orthorhombic In4PNSb2 (Amm2) | r2SCAN+SOC | density of states within about 0.2 eV of the Fermi level 0.249 states/eV per atom
Y2Pd4AlGa3 (Amm2) | PBEsol | density of states within about 0.2 eV of the Fermi level 0.666 states/eV per atom
La2RhTe (R-3m) | v2-sregTM | density of states within about 0.2 eV of the Fermi level 0.639 states/eV per atom | mean Fermi velocity 4.173 10⁵ m/s
Au3AgCu2 (P4/mmm) | LDA (remark: doubtful: it relaxed to a cell whose proportions differ from the given one's by over 8%) | density of states within about 0.2 eV of the Fermi level 0.281 states/eV per atom
V2WTa2 (R-3m), on the lattice of V2WMo2 | LDA | density of states within about 0.2 eV of the Fermi level 1.177 states/eV per atom
trigonal W2MoSiC4 (P3m1) | AM05 | density of states within about 0.2 eV of the Fermi level 0.479 states/eV per atom
Zr2AgCd (P4/mmm) | r2SCAN | density of states within about 0.2 eV of the Fermi level 1.019 states/eV per atom | mean Fermi velocity 3.999 10⁵ m/s
V2MoSi (P42/mmc) | BEEF-vdW | density of states within about 0.2 eV of the Fermi level 0.714 states/eV per atom
tetragonal Sc4HfCu (P4/mmm) | LDA | density of states within about 0.2 eV of the Fermi level 1.336 states/eV per atom
orthorhombic SnSi2 (Imm2), on the lattice of GeSi2 | PBEsol | density of states within about 0.2 eV of the Fermi level 0.036 states/eV per atom
monoclinic ordered Hg0.4Cd0.6 (C2/m) | PBEsol | density of states within about 0.2 eV of the Fermi level 0.298 states/eV per atom
RhRu2Al3 (P4/mmm) | PBEsol | density of states within about 0.2 eV of the Fermi level 0.608 states/eV per atom | Drude plasma energy (mean over directions) 6.303 eV | Drude plasma energy (in the basal plane) 6.588 eV | Drude plasma energy (along c) 5.689 eV | resistivity times mean free path, ρλ (mean over directions) 7.999 10⁻¹⁶ Ω m² | resistivity times mean free path, ρλ (in the basal plane) 7.247 10⁻¹⁶ Ω m²
cubic MnAu2Ga (Fm-3m), +2.4% uniaxial strain along [110] | HSE06 | density of states within about 0.2 eV of the Fermi level 0.278 states/eV per atom | spin polarisation near the Fermi level -15.48 % | largest spin moment on one atom 4.498 μB
BaPdZnIn (R3m) | r2SCAN | density of states within about 0.2 eV of the Fermi level 0.487 states/eV per atom | mean Fermi velocity 5.107 10⁵ m/s
Ga3Ge (Fm-3m) | WC (remark: doubtful: the k-mesh, or the interpolation on it, may be too coarse) | density of states within about 0.2 eV of the Fermi level 0.348 states/eV per atom | mean Fermi velocity 13.22 10⁵ m/s
HfMoGe2 (Imm2) | PBEsol | density of states within about 0.2 eV of the Fermi level 0.889 states/eV per atom | mean Fermi velocity 2.374 10⁵ m/s | shear modulus (Hill average) 34.96 GPa | Young's modulus (Hill average) 97.29 GPa | Drude plasma energy (mean over directions) 3.072 eV | resistivity times mean free path, ρλ (mean over directions) 15.24 10⁻¹⁶ Ω m²